DFT-PBEsol gives zinc-blende-type Al0.67Sc0.33N alloyed with Ga at a cation fraction of 50% (stress-free, one quasi-random Ga24Sc16Al8N48 cell) (remark: not checked against measurements) an energy relative to the wurtzite phase of 63.1 meV per formula unit.

DFT-PBEsol gives hcp Ru asymmetric 70° GB (10 -6 -4 1)/(8 -6 -2 -9) with interstitial S (site ranked 1 of 76 from the most stable by a learned potential, 0.99 solute atoms per nm²) (remark: not checked against measurements) a segregation energy from its most stable site in bulk Ru (negative if bound) of -3.03 eV.

PBE0-D3(BJ)/SMD//B3LYP-D4 gives the aqueous cleavage of the In-O bond of In(OH)2(H2O)-OZn(OH)(H2O)2 (a cluster model of an oxide of In, Ga, Zn or Sn, such as IGZO or ITO) by OH⁻ (3 further explicit waters, etchant at 1 mol/L, hydrolysis) (remark: this method missed its lab check; includes the metal's uptake of water; the metal may hold too few waters; forms with a further bridge, which can be much lower, were left out) a Gibbs energy of the reactant complex relative to the separated reactants (25 °C) of -32.8 kJ/mol, a Gibbs energy of the transition state relative to the separated reactants (In-O breaks, 25 °C) of 1.5 kJ/mol and a Gibbs energy of the product complex relative to the separated reactants (25 °C) of -17.2 kJ/mol.

HSE06 on r²SCAN geometries gives the Ge primary knock-on atom (PKA) in cubic germanium (space group Fd-3m) (bonded to 4 Ge, 144-atom cell at 0 K, kicked along [-1 -0.48 0.9], 16° from pointing at a bonded neighbour, on a line that passes 0.7 Å from the Ge atom 2.4 Å ahead, one trajectory after a recoil of 13.1 eV) (remark: not checked against measurements) an energy stored in the relaxed damage of 6.38 eV.

transition-state theory on ωB97M-V//r²SCAN+rVV10 gives the reaction O-H* + GaEt3 → O-GaEt2* + C2H6 (first ligand exchange) on hydroxylated monoclinic HfO2(-111), with 2.3 terminal OH and 2.3 bridging OH per nm² (1.31 nm² cell) (remark: r2SCAN+rVV10 missed its lab check on barriers; a higher saddle may lie on the way; other bonds change too) a log10 of the rate constant of crossing the barrier in s⁻¹ (from the adsorbed state, 100 °C) of 1.4, a log10 of the rate constant of crossing the barrier in s⁻¹ (from the adsorbed state, 200 °C) of 3.7, a log10 of the rate constant of crossing the barrier in s⁻¹ (from the adsorbed state, 300 °C) of 5.3 and a log10 of the rate constant of crossing the barrier in s⁻¹ (from the adsorbed state, 400 °C) of 6.4.

r²SCAN+rVV10 predicts that the etch step (*O)3SiF + CF2(g) → (*O)2SiF-CF2-*O (CF2 inserting into the Si-O back bond) on amorphous SiO2 slab terminated with OH at an areal density of 4.1 nm⁻² (at a site with one Si that starts bonded to F at 1.56, O at 1.61, O at 1.62 and O at 1.63 Å, whose 1.61 Å bond breaks, 1.45 nm² cell) (remark: one patch of a glass that a learned potential made; one site of one small amorphous model; the surface is metastable, as it has a lower form; charges from the smooth valence density) has a total Bader charge of the atoms that came from the gas (at the transition state) of -0.09 e and a total Bader charge of the atoms that came from the gas (with the products adsorbed) of -0.13 e.

harmonic transition-state theory on optB88-vdW//rev-vdW-DF2 gives the reaction AlH2(Me-amd)* → AlH(Me-amd)* + H* on Cu(111) (Me-amd: N,N'-dimethylacetamidinate) (remark: the same calculation in rev-vdW-DF2 missed its lab check on barriers; no saddle, as the path falls straight to the products; a reactant or product has no intact minimum) a log10 of the backward rate constant in s⁻¹ (300 °C, per site at unit coverages) of 9.5.

DFT-PBEsol predicts that O interstitial in an electrode/dielectric/electrode stack of (010)-oriented monoclinic HfO2 between TiN(001) (2.1 Å from the electrode's outer plane at interface 1, 9.4×10¹³ per cm²) (remark: one site in one model; the defect moves or rebonds away from this site; includes another atom's leaving its site; includes a wider rearrangement of the stack; not checked against measurements) has a formation energy at the electrode's Fermi level (against O2 molecules) of -5.50 eV.

DFT-HSE06 gives an O vacancy in amorphous InGaZnO4 (cooled at 270 K/ps) (168-atom sample no. 4) (remark: a learned potential made the glass; not checked against measurements; corrected for the glass's own relaxation) a long-range migration barrier from the deepest site (charge +2) of 1.81 eV.

DFT-HSE06 predicts that interstitial hydrogen near the HfO2/Si(001) heterointerface (0.6 Å into the Si from interface 1, the upper (001) face of Si against HfO2, bonded to 1 O at charge +1, bonded to 1 Hf + 1 Si at charge -1) (remark: one site in one model; a metastable level; this method missed its lab check; includes rebonding) has a mass-weighted displacement ΔQ between the charge states (0/-1) of 10.7 amu^½ Å.

optB88-vdW//rev-vdW-DF2 predicts that the reaction 3/2 MoSi2(s) + MoO2Br2(g) → 1/2 Mo5Si3(s) + SiO2(s) + 1/2 SiBr4(g) (remark: this method missed its lab check, putting depositions too far uphill) has an electronic reaction energy of -4.32 eV, a reaction free energy with each gas at 1 bar (200 °C) of -3.65 eV, a reaction free energy with each gas at 1 bar (300 °C) of -3.52 eV and a reaction free energy with each gas at 1 bar (400 °C) of -3.40 eV.

r²SCAN+rVV10//rev-vdW-DF2 gives the elementary step BBB* + * → B2* + B* on NiSi2(111) with Si termination (remark: the same calculation in rev-vdW-DF2 missed its lab check; the surface itself rearranges; the top lies below the separated reactants or products) an activation barrier from the adsorbed reactant of 0.77 eV.

ωB97M-V//ωB97X-D3(BJ) predicts that the gas-phase dissociative electron attachment e⁻ + AsHEt → AsEt⁻ + H (remark: not checked against measurements) has a thermochemical threshold energy at 0 K of 2.11 eV.

RPBE + a Boltzmann size-effect model gives tetragonal Mo3B2 (space group P4/mbm) (averaged over orientations, single crystal with fully diffuse surfaces) (remark: not checked against measurements; its bulk resistivity comes from a calculation that missed its lab check) a thin-film resistivity at 295 K (5 nm thick) of 33.2 μΩ cm, a thin-film resistivity at 295 K (10 nm thick) of 28.4 μΩ cm, a thin-film resistivity at 295 K (20 nm thick) of 26.1 μΩ cm and a thin-film resistivity at 295 K (50 nm thick) of 24.8 μΩ cm.

DFT-PBEsol predicts that tetragonal (P42/nmc) HfO2 with Lu on 6.25% of the cation sites and Ta on 6.25% of the cation sites (stress-free, one quasi-random Hf28Lu2Ta2O64 cell) (remark: the same calculation in r2SCAN+rVV10 missed its lab check; the tetragonal cell is distorted, and is tetragonal only on average; functionals disagree widely) has a mean static permittivity (at fixed strain) of 48.1, a lowest principal static permittivity (at fixed strain) of 21.2, a middle principal static permittivity (at fixed strain) of 56.3 and a highest principal static permittivity (at fixed strain) of 66.7.

r²SCAN with semicore states gives an O atom (bonded to 1 In and 2 Ga at 1.80 to 2.05 Å) in a-In-Ga-O (cation ratio In:Ga = 1:1) (defect-free, quenched sample 1) (remark: such values missed their lab check; a learned potential made the glass) a quadrupole coupling C_Q of ¹⁷O of 5.74 MHz.

RPBE//rev-vdW-DF2 gives the reaction Mo(NH2)(Cp)* → MoCp(NH)* + H* on Mo/N-terminated β-Mo2N(001) (remark: this method puts whole depositions too far uphill) a reaction energy (each species adsorbed separately) of -0.42 eV.

dielectric-dependent r²SCAN hybrid on r²SCAN geometries predicts that Si_In substitutional defect at a 30° Shockley partial with P core in cubic indium monophosphide (space group F-43m) (Burgers vector 1/6⟨112⟩, line along ⟨110⟩, glide plane (111), core structure: glide set, with its core atoms paired along the line, one defect per 16.7 Å of line) (remark: the same calculation in r2SCAN missed its lab check in Si; includes the potential of a charged line, which depends on the cell) has a binding energy to the dislocation (positive if they attract, charge +1) of 0.24 eV.

r²SCAN-D4//PBE0-D3(BJ) predicts that the gas-phase reaction Ta(NEt)(NEt2)3 → Ta(NEt)(NEt2)2 + NEt2 (remark: not checked against measurements) has a bond dissociation enthalpy at 298 K of 353.1 kJ/mol.

transition-state theory on optB88-vdW//r²SCAN+rVV10 predicts that the reaction [C2H3O2]* + HfCp(OMe)3 → OMe* + [C2H3O2]Hf(C5H5)(OMe)2 (HfCp(OMe)3 = (cyclopentadienyl)trimethoxohafnium) at a full inhibitor layer of acetic acid (bound by AcOH + NH2* → C2H3O2* + NH3; 4.3 per nm²) on non-crystalline Si3N4 with 4.3 surface NH2 and 4.3 surface NH per square nanometer (1.16 nm² cell, gas at 10 Pa) (remark: not checked against measurements; a higher saddle may lie on the way; from a constrained structure, not a true saddle; its edge-sharing tetrahedra may be unusually reactive; one patch of a glass that a learned potential made; the by-product is still bonded; the slab has a lower form; with estimated vibrations) has a log10 of the net rate per site in s⁻¹, ignoring competing reactions (150 °C) of -13.1, a log10 of the net rate per site in s⁻¹, ignoring competing reactions (250 °C) of -11.9 and a log10 of the net rate per site in s⁻¹, ignoring competing reactions (350 °C) of -11.1.

PBE0-D3(BJ)//ωB97X-D3(BJ) predicts that the product complex of the gas-phase abstraction MoCl4 + SiH3 → MoCl3 + SiH3Cl (quartet) (remark: not checked against measurements) has an enthalpy at 298 K relative to the separated reactants of -128.3 kJ/mol.

RPBE//rev-vdW-DF2 predicts that the dissociation step *CH2C → *CH2 + *C on the Si-terminated (111) facet of CoSi2 (remark: the surface itself rearranges) has an activation barrier from the adsorbed reactant of 1.67 eV.

HSE06-D3(BJ)//r²SCAN+rVV10 predicts that the reaction H* + H* → H2(g) (recombinative desorption) at the two atoms of one dimer (Ge-H and Ge-H) on H-covered Si0.5Ge0.5(001) 2×1 surface, epitaxially strained by −2.0% to match Si (2.36 nm² cell) (remark: not checked against measurements; one random arrangement of the alloy; other bonds change too; the surface rearranged as it relaxed) has a reaction energy (to the separated products) of 1.42 eV, a reaction energy (to the adsorbed products, before desorption) of 1.35 eV and a desorption energy of the gaseous product of 0.08 eV.

r²SCAN with semicore states predicts that an O atom (bonded to 2 In, 1 Ga and 1 Zn at 1.87 to 2.38 Å) in amorphous In-Ga-Zn oxide (In:Ga:Zn = 4:2:3) (defect-free, quenched sample 2) (remark: such values missed their lab check; a learned potential made the glass) has a quadrupole coupling C_Q of ¹⁷O of -2.46 MHz.